Within PET-OMat-S (machine-learned potential), Nb5MoC3N3 (#156) is found to have a lowest optical phonon at the zone centre (negative if imaginary) of 78.83 cm⁻¹. Mn6C (#162) was studied in DFT-PBEsol, where its lowest optical phonon at the zone centre (negative if imaginary) equals 189.4 cm⁻¹. Y4Au3Zn (#123) was studied in DFT-PBEsol, where its lowest optical phonon at the zone centre (negative if imaginary) equals 42.83 cm⁻¹. Cu2HgSiSe4 (#121) was studied in MACE-MPA-0 (machine-learned potential), where its lowest optical phonon at the zone centre (negative if imaginary) equals 36.03 cm⁻¹. Within MACE-MPA-0 (machine-learned potential), MgPd4O8 (#166) is found to have a lowest optical phonon at the zone centre (negative if imaginary) of -115.4 cm⁻¹. Within DFT-PBEsol, Rb2Pb3Te5 (#12) is found to have a lowest optical phonon at the zone centre (negative if imaginary) of 10.50 cm⁻¹. Li4NiN2 (Immm) was studied in DFT-PBEsol (remark: not the ground state), where its lowest optical phonon at the zone centre (negative if imaginary) equals 172.0 cm⁻¹. Within MACE-MPA-0+D3(BJ) (machine-learned potential), Li2MgCdSb2 (P-4m2) is found to have a lowest optical phonon at the zone centre (negative if imaginary) of 47.45 cm⁻¹. Within SevenNet-0 (machine-learned potential), Co2O3 (#206) is found to have a lowest optical phonon at the zone centre (negative if imaginary) of 42.60 cm⁻¹. Within DFT-PBEsol, V2PtNi3 (P4/mmm) is found to have a lowest optical phonon at the zone centre (negative if imaginary) of 85.64 cm⁻¹. LiTaTe2 (#194) was studied in WC, where its lowest optical phonon at the zone centre (negative if imaginary) equals 33.61 cm⁻¹. Rb4HgP2 (#166) was studied in vdW-DF-cx, where its lowest optical phonon at the zone centre (negative if imaginary) equals 37.75 cm⁻¹. CsKCdPb (#40) was studied in DFT-r2SCAN, where its lowest optical phonon at the zone centre (negative if imaginary) equals 31.87 cm⁻¹. Within DFT-PBEsol, CuBSi4N4 (#215) is found to have a lowest optical phonon at the zone centre (negative if imaginary) of -95.36 cm⁻¹. Within DFT-HSE06, EuPtAl2 (#166) is found to have a lowest optical phonon at the zone centre (negative if imaginary) of 66.92 cm⁻¹. Within PET-OMat-S (machine-learned potential), TiFe6Ge4Si2 (P6/mmm) is found to have a lowest optical phonon at the zone centre (negative if imaginary) of 109.5 cm⁻¹.